Computed values

1. hydroxylated monoclinic ZrO2(-111), with 4.5 bridging OH per nm², carrying the product of O-H* + Ru(tmm)(CO)3 → O-Ru(CO)3(tmm·H)*, reaction Ru(CO)3(tmm·H)* + H2 → Ru(CO)2(tmm·H)(H2)* + CO, surface cell area 1.33 nm², p = 10 Pa: transition-state theory on rev-vdW-DF2//r2SCAN+rVV10 (remark: not checked against measurements) Ea,des of the gaseous product at 250 °C (Arrhenius) 0.29 eV, decadic logarithm of the rate constant for release of the gaseous product from the surface in s⁻¹ at 250 °C 12.5
2. amorphous Al2O3 with 7.2 F per nm², reaction F* + SiMe3(NMe2) → NMe2* + SiMe3F (SiMe3(NMe2) = (dimethylamino)trimethylsilane), 1.11 nm² cell, gas at 10 Pa: transition-state theory on ωB97M-V//r2SCAN+rVV10 (remark: not checked against measurements; one patch of a glass that a learned potential made; other bonds change too; the slab has a lower form) Ea,des of the gaseous product at 250 °C (Arrhenius) 0.93 eV, decadic logarithm of the rate constant for release of the gaseous product from the surface in s⁻¹ at 250 °C 7.7